Within DFT-LDA, cubic HfNbCr4 (F-43m) is found to have an electronic density of states near the Fermi level (within about 0.2 eV) of 0.676 states/eV per atom.

monoclinic Y2HfO5 (C2/c) was studied in r2SCAN+D3(BJ)-ATM (remark: doubtful: it includes the strain energy of another functional's geometry), where its heat of formation equals -3.85 eV atom⁻¹.

Within r2SCAN meta-GGA, BaSr2NiO4 (C2/c) (at 2.5 GPa) (remark: without LO-TO splitting) is found to have a highest phonon wavenumber at q = 0 (without LO–TO splitting) of 646 cm^-1.

orthorhombic Mg4Al (Immm) was studied in DFT-LDA, where its heat of formation equals 0.01 eV atom⁻¹.

Within DFT (PBEsol), cubic MgPtCuSn (F-43m) is found to have a lowest optical phonon frequency at Γ (imaginary shown as negative) of 78.45 cm^-1.

CaAuAs (P-6m2) (+4.5% uniaxial strain along [1-100]) was studied in optB88-vdW, where its atomic volume equals 23.3 Å^3/atom.

rhombohedral Sr2Ca (R-3m) was studied in DFT (PBEsol), where its basal-plane ρλ equals 24.37 10⁻¹⁶ Ω m² and its (ρλ)_c equals 25.22 10⁻¹⁶ Ω m².

Within PET-OMat-S (machine-learned potential), tetragonal Ta6IrPd (I4/mmm) is found to have a bulk modulus K of 206 GPa.